Computed values

LDA gives a two-dimensional (2D) nanosheet of S3 Se1 Sn1 Zr1 (Pmn21, #31) (3 layers) (remark: doubtful) an electron affinity of 6.39 eV.

EV93 predicts that a (100) slab of Mg3 S1 Se2 (Immm, #71) (7.6 Å film) has an electron affinity of 3.06 eV.

r2SCAN predicts that a (110) slab of Br4 Cl2 Re1 Tl2 (C2/m, #12) (23.0 Å film) (remark: not the ground state) has an electron affinity of 4.70 eV.

PBEsol gives the (100) surface of Ba2YO3F (P4/nmm) (4.3 Å film) an electron affinity of 1.09 eV.

LDA gives a (010) slab of Cd1 Hg1 Mg1 Te3 (Cm, #8) (6.9 Å film) an electron affinity of 4.04 eV.

HSE06 gives a Vac_S^{0} center in a sheet of Ga3 In1 S1 Se3 (48-atom cell) (remark: doubtful) an electron affinity of 4.38 eV.

LDA predicts that the (010) surface of CaYO2Cl (C2/m) (7.9 Å film) has an electron affinity of 2.12 eV.

HSE06 gives a (101) slab of Ca3 N6 W2 (I4/mmm, #139) (11.4 Å film) an electron affinity of 3.13 eV.

r2SCAN gives a Se_S^{0} center (site 2 of 2) in a sheet of S1 Sb2 Se1 Te1 (20-atom cell) an electron affinity of 4.49 eV.

HSE06 gives a (010) slab of Bi1 Cu1 Se3 Sn1 (P21/m, #11) (8.1 Å film) an electron affinity of 4.27 eV.

LDA gives a (11-20) slab of Ag1 Cs3 K2 Sb2 (R-3m, #166) (9.3 Å film) an electron affinity of 2.74 eV.

LDA gives a (11-20) slab of Bi1 In1 Te2 (R3m, #160) (13.1 Å film) an electron affinity of 4.07 eV.

r2SCAN gives the (100) surface of RbIO2F2 (Pca21) (4.2 Å film) an electron affinity of 2.37 eV.

sX-LDA predicts that a (110) slab of Au1 Rb1 S2 Se1 (C2/c, #15) (10.9 Å film) has an electron affinity of 3.57 eV.

r2SCAN gives a (100) slab of Te1 Zn1 (Pmmn, #59) (8.6 Å film) an electron affinity of 3.41 eV. As measured, Te1 Zn1 (cubic, F-43m) has an electron affinity of 3.5 eV.

HSEsol predicts that a (11-20) slab of Cd1 Hg1 Se1 Te1 (R3m, #160) (4.5 Å film) has an electron affinity of 3.70 eV.

r2SCAN gives a (100) slab of Be1 C1 N2 (I-4m2, #119) (14.8 Å film) an electron affinity of 2.06 eV.

HSE06 gives a (001) slab of pseudobrookite Sc2TiO5 (10.0 Å film) an electron affinity of 3.13 eV.

HSE06 gives a (10-11) slab of A-type Y2O3 (5.5 Å film) an electron affinity of 1.35 eV. Measurements on Y2O3 (Ia-3) find an electron affinity of 1.84 eV.

HSE06 gives a (010) slab of Cl2 Cs1 F1 Hg1 (P21/m, #11) (6.7 Å film) (remark: doubtful: the cells may differ in a second way, such as a distortion that only some of them made, so their differences needn't come from the stated change) an electron affinity of 2.73 eV.

LDA gives a (100) slab of Cd2 Hg1 S1 Se2 (I-4m2, #119) (8.5 Å film) an electron affinity of 4.87 eV.

r2SCAN predicts that a (100) slab of Ag1 I4 Li2 Na1 (I-42m, #121) (6.6 Å film) has an electron affinity of 2.88 eV.

sX-LDA gives a two-dimensional (2D) nanosheet of S4 Sc1 Ta1 (P2/m, #10) (3 layers) (remark: doubtful: this k-mesh is coarse for a metal) an electron affinity of 6.30 eV.

PBEsol predicts that a (11-20)-oriented slab of Hg1 S2 Zn1 (about 8 Å thick (on the ordered crystal's own axes), with Se for the outermost S) has an electron affinity of 4.34 eV.